At the r²SCAN level, an O atom (bonded to 1 In and 2 Ga; 2.70 Å from the defect) at an O vacancy (charge 0; the missing O was bonded to 4 Ga; nearest metals Ga at 1.8 Å, Ga at 2.1 Å, Ga at 2.3 Å, Ga at 2.3 Å and Ga at 3.2 Å) in amorphous InGaO_x (In/Ga = 1/2) (remark: such values missed their lab check; a learned potential made the glass) shows a ¹⁷O quadrupolar coupling constant C_Q of 5.16 MHz and a quadrupolar asymmetry parameter ηQ of 0.66.

According to r²SCAN, an O atom (bonded to 4 Ga; to 3 Ga without the defect; 3.47 Å from the defect) at an O vacancy holding one H (charge -1; as H on metal; the missing O was bonded to 3 Ga; nearest metals Ga at 1.5 Å, Ga at 1.7 Å, Ga at 2.1 Å, Ga at 3.2 Å and Ga at 3.4 Å) in amorphous GaZnO_x (Ga/Zn = 5/1) (remark: such values missed their lab check; a learned potential made the glass; metals trap two of the electrons, and in HSE06 such forms are almost never as stable as charge +1) has a ¹⁷O quadrupolar coupling constant C_Q of -2.83 MHz and a quadrupolar asymmetry parameter ηQ of 0.59.

According to HSE06 on r2SCAN geometries, an O atom (bonded to 2 Ga and 1 Zn; 2.80 Å from the defect) at an O vacancy (charge 0; the missing O was bonded to 1 In, 1 Ga and 2 Zn; nearest metals Zn at 1.8 Å, Ga at 1.9 Å, In at 2.0 Å, Zn at 2.5 Å and Zn at 3.7 Å) in amorphous InGaZnO4 generated with a cooling rate of 270 K/ps (remark: such values missed their lab check; a learned potential made the glass) has a ¹⁷O quadrupolar coupling constant C_Q of 5.35 MHz.

At the HSE06 on r2SCAN geometries level, an O atom (bonded to 5 In; to 4 In without the defect; 3.71 Å from the defect) at an O vacancy holding one H (charge +1; as H on metal; the missing O was bonded to 4 In; nearest metals In at 2.0 Å, In at 2.5 Å, In at 2.6 Å, In at 3.0 Å and In at 3.7 Å) in amorphous In2O3 (a-In2O3) (remark: such values missed their lab check; a learned potential made the glass; the sign means little, as η is near 1) shows a ¹⁷O quadrupolar coupling constant C_Q of 1.94 MHz.